- gallium mononitride, Re_Ga center, charge +1, spin 1/2, about Cs symmetry, nucleus: Re with 4 N at 1.93 to 2.04 Å, part of the defect and with the most spin: DD-PBE0 on HSE06 geometries (remark: transition-metal guests' couplings missed their lab check; the orbital term is left out, and may be large) anisotropic ¹⁸⁷Re hyperfine constant b (A∥ = a + 2b) -211 MHz